Compound; Space group; System; Functional; Remark; Result
boron nitride (BN); F-43m, #216; interstitial H (H_i), total magnetization (μB): 1 for q = 0, 0 for q = -1, metastable minimum for q = 0; DD-r2SCAN + one-dimensional multiphonon theory with HSE06 coupling; "depends on where the coupling is taken; such values missed their lab check badly, and real capture can be far faster"; direct multiphonon-emission cross section for conduction-band electron capture at 300 K, q = 0 2.9e-17 cm²
wurtzite aluminum nitride; P63mc, #186; O-on-N substitution next to a Ti-on-Al substitution (ON–TiAl), charge 0, spin 1, about Cs symmetry, nucleus: Al with 3 N at 1.85 to 1.88 Å and 1 O at 1.86 Å, 3.18 Å from the atom with the most spin, mean of 2 alike; HSE06; -; "e²qQ/h of ²⁷Al 9.62 MHz; asymmetry parameter of the electric-field-gradient (EFG) tensor 0.42; integrated spin magnetization in the atom's Voronoi volume 0.007 electrons; atomic s spin population ρs (PAW sphere) 0.001 electrons; p-projected spin magnetization within the atom's PAW sphere 0.001 electrons; atomic d spin population ρd (PAW sphere) 0.001 electrons"
MoO2(acac)2* → MoO(acac)2* + O* on Mo(321), H precoverage 7.8 nm⁻²; -; 1.67 nm² cell, acac: acetylacetonate; r2SCAN+rVV10//rev-vdW-DF2; "the same calculation in rev-vdW-DF2 missed its lab check on clean surfaces' barriers; the barrier may be far too high, as the path may not begin at the reactant's lowest pose; no saddle was found on the path"; "forward barrier on the proposed reaction coordinate, measured from the adsorbed reactant 1.08 eV; highest energy on the proposed pathway, relative to the vapor-phase reactant -6.08 eV"
the reaction TaH(NH2)Cp2* → Ta(NH2)Cp2* + H* on N-terminated ε-TaN(10-11); -; -; rev-vdW-DF2; -; "dTS(Ta-H), breaking bond 2.27 Å; TS imaginary mode frequency with a frozen slab (absolute value) 642 cm⁻¹; transition-state net Bader charge of the adsorbate -0.76 e; zero-point energy correction to the forward activation energy -0.04 eV"
pristine Cu2O (111) facet; -; "C atom (in CH3O3S; bonded to 3 H and S) of reacted MeSO3H (split into CH3O3S (on Cu) and H (on O)), surface coverage 0.81 nm⁻²"; r2SCAN+rVV10; "another termination may be more stable; the surface is metastable, as it has a lower form; includes a rearrangement of the slab; other products may be lower"; "C–H bond length 1.09 Å; C–S bond length 1.76 Å; Δz above the uppermost heavy atom of the adsorbate-free surface 3.7 Å"
otherwise hydrogen-covered (0001) face of 4H-SiC with bilayer steps; -; reaction H(g) + SiH2Cl* → SiH2* + HCl(g) (abstraction by a radical) at a surface C atom at a step's edge, neighbouring C site occupied by H, cell area 2.62 nm²; ωB97M-V//r2SCAN+rVV10 with a CCSD(T) cluster correction; r2SCAN+rVV10 missed its lab check on barriers; "activation barrier relative to the adsorbed state 0.89 eV; ΔETS with reactants at infinite separation as reference 0.73 eV; reverse barrier from the adsorbed products 0.74 eV; ΔE‡_overall, largest rise from any state to a subsequent one, desorption step included 0.89 eV"
a-InGaZnO (In:Ga:Zn = 2:1:3); -; "In atom (bonded to 6 O; 2.67 Å from the defect) at interstitial H (charge -1; as a hydroxyl; nearest metals Ga at 2.3 Å, In at 2.7 Å, Zn at 2.7 Å, In at 2.9 Å and In at 3.0 Å)"; r2SCAN; "such values missed their lab check, which had only other elements; a learned potential made the glass; the structure isn't a minimum in HSE06; it may ionize in a larger cell; metals trap two of the electrons, and in HSE06 such forms are almost never as stable as charge +1"; "quadrupole coupling constant C_Q of ¹¹⁵In -316 MHz; EFG tensor asymmetry 0.45"
oxygen interstitial defect in a-In-Zn-O, In/Zn = 5/1; -; site hosting a peroxo group at defect charge 0, one O bound to two In (2.13, 2.21 Å) and the other to three In (2.14, 2.33, 2.63 Å); HSE06 (relaxed in HSE06); "a learned potential made the glass; not checked against measurements, and a related check on crystals missed; one site in one model; includes a lasting rearrangement of the glass"; (0/-) defect level below the bottom of the conduction band -0.07 eV
CHCHC(a) → C2H2(a) + C(a), NiAl(100), Al termination; -; -; harmonic transition-state theory on RPBE//rev-vdW-DF2; -; "log10 of the rate constant of the forward reaction in s⁻¹ at 200 °C 2.4; log10 of the rate constant of the forward reaction in s⁻¹ at 300 °C 4.2; log10 of the rate constant of the forward reaction in s⁻¹ at 400 °C 5.5; common logarithm of the rate constant of the back reaction in s⁻¹ per site, at 300 °C and unit coverages -3.4"
the reaction SiH3Cl* → SiH2Cl* + H* on Co/Si-terminated CoSi(100) precovered with 3.4 CH2CHCH2 per nm²; -; 1.17 nm² cell; RPBE//rev-vdW-DF2; "the layer rearranges into a higher form than its reference, and a lower one may exist; it may split as it lands; the reactant is unbound in this method, so this means little"; activation energy from the adsorbed reactant 0.19 eV
BaTiO3 (perovskite, 8 f.u. cell, 4 Y in place of Ba, 4 Al in place of Ti); -; one quasirandom arrangement, vanishing stress tensor, sp. gr. P1; DD-PBE0 on r2SCAN+rVV10 geometries; not checked against measurements; theoretical VBM–CBM gap 4.2 eV
hydroxylated monoclinic-HfO2(-111) carrying 2.3 terminal and 2.3 bridging OH/nm²; -; one impact of a neutral 25 eV Ar atom, impinging normally, impact parameters 0.89 Å (O, 1.8 Å below the top) and 1.97 Å (O, 1.3 Å below the top), slab 0 K; PBEsol on r2SCAN geometries; "not checked against measurements; one trajectory, not a mean; too near zero to tell its sign"; net energy change of the relaxed slab plus any departed species at rest, relative to the pristine slab and the free projectile 0.25 eV
amorphous In-Ga-Zn oxide (In:Ga:Zn = 5:1:6); -; O atom (neighbours Ga at 1.82 Å (which has 4 O), Zn at 1.97 Å (4 O), Zn at 2.02 Å (5 O), Zn at 2.03 Å (5 O)), defect-free, quenched sample 7, rearranged to a lower form, 1 eV broadening, energy scale calibrated to ZnO's measured peak; r2SCAN with a full core hole; "not checked against measurements; a learned potential made the glass"; O K-edge XAS cross section at the maximum of the sole peak 1.40 Mb
Sn adatom on bare ZrN(100); -; no chemical reaction with the support; RPBE; the same calculation in r2SCAN+rVV10 missed its lab check; E_bind vs. free atom (> 0 if bound) 2.84 eV
amorphous gallium-zinc oxide (1:5 Ga:Zn); -; "O atom (bonded to 2 Ga and 2 Zn; 3.23 Å from the defect) at an O vacancy holding one H (charge -1; as H on metal; the missing O was bonded to 4 Zn; nearest metals Zn at 1.6 Å, Zn at 1.7 Å, Zn at 1.7 Å, Zn at 2.2 Å and Zn at 3.5 Å)"; LAK on r2SCAN geometries; "such values missed their lab check; a learned potential made the glass; metals trap two of the electrons, and in HSE06 such forms are almost never as stable as charge +1"; nuclear quadrupole coupling constant C_Q of ¹⁷O 2.32 MHz
amorphous In-Ga-Zn oxide (In:Ga:Zn = 1:4:1); -; "Ga atom (bonded to 4 O; 3.78 Å from the defect) at interstitial H (charge +1; as a hydroxyl; nearest metals Zn at 2.4 Å, Ga at 2.6 Å, In at 2.7 Å, Ga at 2.9 Å and Ga at 3.3 Å)"; r2SCAN; "such values missed their lab check; a learned potential made the glass"; "NQCC C_Q for Ga-71 22.5 MHz; EFG tensor asymmetry 0.32"
rhodium metal (Rh); Fm-3m, #225; randomly distributed substitutional W on Rh sites, c = 12.0/100 per lattice site; PBEsol; -; "mass per unit volume 13.7 g/cm^3; relative volume difference from the pristine crystal with the same number of sites (uncertain by 0.5 percentage points or more) 1.7 %"
aqueous-phase Si–N bond cleavage of Si(OSiH3)2(NH2)–NHSiH3 (silicon oxynitride cluster) by HF2⁻ in the presence of NH4⁺; -; 3 more waters included explicitly, 1 mol dm⁻³ etchant with its components already associated, proceeds associatively; r2SCAN-D4/SMD//B3LYP-D4; "this method missed its lab check; the change with temperature is unreliable; probably overstates the barrier, as another protonated group would leave first; ωB97M-V's Si-N barriers are far below those from measured etch rates"; log10 of the pseudo-first-order Eyring rate constant per bond in s⁻¹ at 80 °C and 1 mol/L preassociated etchant 7.7
Al3Hf; I4/mmm, #139; TiAl3 prototype, Pearson symbol tI8; PBEsol + non-self-consistent spin-orbit coupling on rescaled r2SCAN geometries; not checked against measurements; bulk ballistic G/A along [100] (T = 300 K) 0.514 ×10¹⁵ S/m²
Si(100)-(2×1):Cl (one Cl per dimer atom) after exchange of 6.8 Cl per nm² for F; -; one impact of a neutral 25 eV Ar atom, along the normal, straight-in line passing 1.31 Å from Si (z = −2.5 Å) and 0.63 Å from Si (z = −3.8 Å), z from the top, slab at 0 K, depth convention positive below the host's highest atom; r2SCAN molecular dynamics; one trajectory, not a mean; "potential energy change at 37.3 fs 2.11 eV; potential energy change at 43.5 fs 4.84 eV; potential energy change at 54.5 fs 10.25 eV; potential energy change at 72.4 fs 14.12 eV; potential energy change at 223.1 fs 16.14 eV; potential energy change at 373.1 fs 12.69 eV"
hydroxylated α-cristobalite SiO2(101) (single silanols, 4.9 OH/nm²); -; "band of the rock of CH2 bonded to C and N (mixed with the rock of CH3 bonded to C; the 3rd highest in wavenumber of 3 such; 3 modes per cell) at the reacting site after the step O-H* + Hf(NEt2)4 → O-Hf(NEt2)3* + HNEt2, 1.6 nm² surface cell"; PBEsol; "such values missed their lab check in r2SCAN+rVV10; the product may have lower forms"; intensity-weighted average harmonic wavenumber 750 cm⁻¹
bilayer of H-WSTe (S-W-Te from the bottom) in AbA CbC stacking; -; stacking sequence read from the bottom up, capital letters denote anions; optB86b-vdW; not checked against measurements; "potential step (top vacuum minus bottom vacuum) 2544.1 mV; wavenumber of the rigid-layer shear mode 9.9 cm⁻¹; out-of-plane rigid-layer mode frequency 23.5 cm⁻¹"
third transition state of the Si-Ge bond rupture mechanism in the wet etching of SiGe by aqueous OH⁻ (cluster model Si(GeH3)(SiH3)(OH)-GeH3); -; "3 further explicit waters, etchant at 1 mol/L, associative path; at this point: H transfer"; ωB97M-V/SMD//B3LYP-D4; -; "IAO charge on the central Si atom 1.11 e; q_IAO(leaving Ge) -0.07 e"
CH3OH(ads) → CH3O(ads) + H(ads) on Ru(0001) at a CH3 precoverage of 5.9 nm⁻²; -; supercell area of 1.02 nm²; harmonic transition-state theory on r2SCAN+rVV10//rev-vdW-DF2; the same calculation in rev-vdW-DF2 missed its lab check on clean surfaces' barriers; "log10 of the rate constant of the forward reaction in s⁻¹ at 200 °C 8.5; log10 of the rate constant of the forward reaction in s⁻¹ at 300 °C 9.3; log10 of the rate constant of the forward reaction in s⁻¹ at 400 °C 9.9; common logarithm of the rate constant of the back reaction in s⁻¹ per site, at 300 °C and unit coverages 3.8"
hydroxylated hexagonal (wurtzite) ZnO(10-10) with terminal OH at 3.0, bridging OH at 3.0 and H2O at 3.0 per nm²; -; "Hf atom (in C9H24HfN3; bonded to 3 N, and to 2 O of the surface) of the adsorbed product of the step O-H* + Hf(NEtMe)4 → O-Hf(NEtMe)3* + HNEtMe, surface coverage 0.75 nm⁻²"; HSE06 ΔSCF on r2SCAN+rVV10 geometries; "its lab check passed, but had no case like this; its calibration, in a metal, may not carry over; the product may have lower forms; less sure for a transition metal in a compound"; Hf 4f7/2 binding energy (referenced to the vacuum level of the adsorbate-free surface, calibrated to one measured line) 19.94 eV
t-ZrO2:Tm (P42/nmc) with 12.5% Tm on the cation sublattice and 3.12% charge-compensating V_O on the O sublattice; -; fully relaxed Zr28Tm4O62 supercell, one special quasi-random structure; r2SCAN+rVV10; -; mean bond length at Tm sites 2.309 Å
N2H4 adsorbate on the Ir(211) slab with a pre-existing adlayer of 1.6 Cp rings/nm²; -; supercell area of 1.82 nm²; r2SCAN+rVV10//rev-vdW-DF2; the same calculation in rev-vdW-DF2 missed its lab check on clean surfaces; chemisorption or physisorption energy (negative if bound) -1.87 eV
α-aluminum oxide; -; As-on-O substitution (AsO), total magnetization (μB): 0 for q = +3, 1 for q = +2, metastable minimum for q = +2; HISS; "it has rearranged away from the named sites; one charge is never the lowest (negative U); this method missed its lab check"; "(3+/2+) defect level above the top of the valence band 5.17 eV; (3+/2+) defect level below the bottom of the conduction band 4.28 eV"
amorphous indium-gallium oxide (1:2 In:Ga); -; "In atom (bonded to 6 O; 2.79 Å from the defect) at interstitial H (charge +1; as a hydroxyl; nearest metals Ga at 2.3 Å, Ga at 2.5 Å, Ga at 2.6 Å, In at 2.8 Å and In at 2.9 Å)"; LAK on r2SCAN geometries; "such values missed their lab check, which had only other elements; a learned potential made the glass"; quadrupole coupling constant C_Q of ¹¹⁵In -125 MHz
a-InGaZnO (In:Ga:Zn = 1:1:2); -; "O atom (bonded to 2 Ga and 1 Zn; 3.06 Å from the defect) at an O vacancy (charge 0; the missing O was bonded to 2 In and 1 Ga; nearest metals Ga at 1.5 Å, In at 1.7 Å, In at 2.2 Å, Ga at 3.3 Å and Ga at 3.5 Å)"; LAK on r2SCAN geometries; "such values missed their lab check; a learned potential made the glass"; nuclear quadrupole coupling constant C_Q of ¹⁷O 4.88 MHz
gaseous Mo(PMe3)2; -; name: bis(trimethylphosphine)molybdenum; G0W0@ωB97X-D3(BJ)//ωB97X-D3(BJ); not checked against measurements; "EB of occupied level 7 (numbered from the HOMO, degenerate levels grouped) 10.0 eV; EB of occupied level 8 (numbered from the HOMO, degenerate levels grouped) 10.5 eV; EB of occupied level 9 (numbered from the HOMO, degenerate levels grouped) 11.9 eV; EB of occupied level 10 (numbered from the HOMO, degenerate levels grouped) 13.7 eV; EB of occupied level 11 (numbered from the HOMO, degenerate levels grouped) 14.2 eV; EB of occupied level 12 (numbered from the HOMO, degenerate levels grouped) 14.9 eV"
Zr at the Mo(110)/bcc Ta(110) coincidence interface; -; 1 solute per 0.63 nm², 9:8 surface unit cell match, twist angle 19.5°, Ta strain 1.1% and 1.1%; r2SCAN; "not checked against measurements; an idealized interface, with no sites tried inside the Ta; an atom of the conductor has entered the other material"; E_seg^FS (solute on the Ta fracture surface vs. substitutional in bulk Mo, negative if bound) 0.54 eV